The (0 0 1) surface of Ge (5.7 Å film, hydrogen-capped) was studied in optB88-vdW (remark: doubtful: it includes the strain energy of another functional's geometry), where its surface energy γ relative to the bulk crystal and gas-phase H2 equals 0.585 J m-2.